{"formula": "zinc-blende InAs", "sg": "F-43m", "case": "O on As's site, charge +1, no free-carrier scattering, 1e20 defects/cm³", "xc": "HSE06 (partly with r2SCAN force constants) + T-matrix and Boltzmann transport", "remark": "the same calculation in r2SCAN missed its lab check on dopants that give free carriers; the defect's scattering is probably a little low", "avg. phonon-defect scattering rate (ΔIFC only, f = 0.5 THz) [ns⁻¹]": 0.86, "avg. phonon-defect scattering rate (ΔIFC only, f = 1 THz) [ns⁻¹]": 96, "avg. phonon-defect scattering rate (ΔIFC only, f = 1.5 THz) [ns⁻¹]": 39, "avg. phonon-defect scattering rate (ΔIFC only, f = 2 THz) [ns⁻¹]": 71}
{"formula": "Cl on the Ru site at the Σ3 (111)[1-10] symmetric tilt grain boundary of CsCl-type RuAl", "case": "6.49 solutes per nm² of boundary", "xc": "r2SCAN + Landauer transport", "remark": "this method missed its lab check on pure metals' clean boundaries; the solute changed the boundary's structure; may not be converged", "additional specific resistance due to the solute [fΩ m²]": 2.21, "specific resistance [fΩ m²]": 3.72, "average reflection probability R [%]": 83.8, "area-normalised Landauer conductance, G/A [×10¹⁵ S/m²]": 0.2255}
{"formula": "a-Si3N4 surface bearing 4.3 NH2 groups and 4.3 NH groups per nm²", "case": "reaction N-H* + Ru(PhEt)(Et-chd) → N-Ru(Et-chd)(PhEt·H)* (Ru(PhEt)(Et-chd) = (1-ethyl-1,4-cyclohexadiene)(ethylbenzene)ruthenium), 1.16 nm² periodic slab model", "xc": "ωB97M-V//r2SCAN+rVV10", "remark": "not checked against measurements; its edge-sharing tetrahedra may be unusually reactive; one patch of a glass that a learned potential made; the reference surface relaxed to a lower form; the slab has a lower form", "reaction energy with the products still adsorbed, referenced to the separated reactants [eV]": 0.07}
{"formula": "monolayer MoS2, after replacing 2.9 S per nm² by F", "case": "reaction S(surface) + 1/2 F2(g) → F(surface) + 1/2 S2(g), 1.40 nm² cell", "xc": "rev-vdW-DF2//r2SCAN+rVV10", "remark": "not checked against measurements", "avg. reaction energy, zero to current coverage [eV]": 0.18}
{"formula": "fcc Ir(100) capped with a thin melt-quenched IrO2 layer", "case": "layer areal density 43 atoms/nm², average of 2 samples, 118 Å² in-plane cell", "xc": "PBEsol with spin–orbit coupling + Boltzmann transport", "remark": "the same calculation in r2SCAN missed its lab check; a learned potential made the layer", "diffuse scattering fraction 1 - p (0 for specular scattering)": 0.886, "one surface's contribution to (ρ − ρ0)d in a thick film [μΩ cm nm]": 6.81}
{"formula": "B-tantala", "case": "substitutional bismuth on the tantalum site", "xc": "hybrid DFT (HSE06)", "remark": "spin-orbit coupling matters here, and is left out; the host's gap is unsure", "E(0/+) - E_VBM [eV]": 0.63, "E_CBM - E(0/+) [eV]": 4.13, "E(2−/0) - E_VBM [eV]": 2.43, "E_CBM - E(2−/0) [eV]": 2.33}
{"formula": "the reaction Al(iPr-amd)(C2H5)2* → Al(iPr-amd)(C2H5)* + C2H5* on Al/Ni-terminated NiAl(110)", "case": "iPr-amd: N,N'-diisopropylacetamidinate", "xc": "harmonic transition-state theory on r2SCAN+rVV10//rev-vdW-DF2", "remark": "the same calculation in rev-vdW-DF2 missed its lab check on barriers", "log10 kf(200 °C) in s⁻¹": 2.9, "log10 kf(300 °C) in s⁻¹": 4.4, "log10 kf(400 °C) in s⁻¹": 5.4, "log10 of the site-normalized backward rate constant in s⁻¹ at unit coverages, 300 °C": 1.8, "log10 of the probability of reaction per surface impingement from the gas at 300 °C": -6.1}
{"formula": "an isolated pair of neutral Li and Ar atoms", "case": "lowest electronic state found, relative to the separate atoms", "xc": "scalar-relativistic CCSD(T)", "remark": "not checked against measurements", "interatomic potential at 0.05 Å [eV]": 11049.8, "interatomic potential at 0.07 Å [eV]": 7057.1, "interatomic potential at 0.1 Å [eV]": 4208.3, "interatomic potential at 0.125 Å [eV]": 2972.7, "interatomic potential at 0.15 Å [eV]": 2211.1, "interatomic potential at 0.2 Å [eV]": 1360.9}